the reaction H2* → 2 H* on Ir(111) precovered with 1.9 CH2CHCH2 per nm², 1.03 nm² cell | optB88-vdW//rev-vdW-DF2 (remark: the same calculation in rev-vdW-DF2 missed its lab check on clean surfaces' barriers; the saddle is mainly another motion than the bond's breaking) | ETS − EIS, with the adsorbed reactant as initial state: 0.17 eV | ETS − E(separately adsorbed products): 0.90 eV | TS energy vs. gas-phase reactant: 0.07 eV
the reaction CH2C(C)CH* → CH2C(C)C* + H* on Ru(10-15) | r2SCAN+rVV10//rev-vdW-DF2 (remark: the same calculation in rev-vdW-DF2 missed its lab check) | ETS − EIS, with the adsorbed reactant as initial state: 0.50 eV
the reaction CCCHCCC* → CHCCC* + C2* on Mo(321) | r2SCAN+rVV10//rev-vdW-DF2 (remark: the same calculation in rev-vdW-DF2 missed its lab check) | ETS − EIS, with the adsorbed reactant as initial state: 0.68 eV
scission of surface-bound CF₃C(O)₂CC(CF₃)O into surface-bound CC(CF₃)O and CF₃C(O)O on Rh(211) | RPBE//rev-vdW-DF2 | ETS − EIS, with the adsorbed reactant as initial state: 0.24 eV
the reaction SiHOCH(CH3)2* → CH3CH(CH3)O* + SiH* on Si-terminated C49-TiSi2(021) (axes a < c < b) | rev-vdW-DF2 (remark: this method missed its lab check; the surface itself rearranges) | ETS − EIS, with the adsorbed reactant as initial state: 0.16 eV
AlHI₂* → AlHI* + I* on the Al-terminated Al₃Ta(110) surface | RPBE//rev-vdW-DF2 | ETS − EIS, with the adsorbed reactant as initial state: 0.55 eV | TS energy vs. gas-phase reactant: -1.17 eV
CCCCC(ads) → CCCC(ads) + C(ads) on Si-terminated TaSi₂(10-12) | r2SCAN+rVV10//rev-vdW-DF2 (remark: the same calculation in rev-vdW-DF2 missed its lab check; the surface itself rearranges) | ETS − EIS, with the adsorbed reactant as initial state: 1.32 eV
Ta(CH₃O)₃N* → Ta(CH₃O)₂N* + CH₃O* on the N-terminated ε-TaN(10-11) surface | optB88-vdW//rev-vdW-DF2 (remark: the same calculation in rev-vdW-DF2 missed its lab check) | ETS − EIS, with the adsorbed reactant as initial state: 0.48 eV